Computed values

Task: estimate the r2SCAN result for the La–La complex (LaHf–LaHf) in hafnium oxide (space group No. 29).
Answer: transition level above valence band (0/-2) 0.20 eV